crystal; space group; method; remark; computed Eg (direct) [eV]
Cs2PbAs2; Ibam; HSE06; -; 1.50
NaMnO2; Cmcm; r²SCAN+U; -; 2.24
RhTeBr; P3m1; PBE; -; 1.42
SmOBr; P4/nmm; HSE06; 4f levels left out; 5.53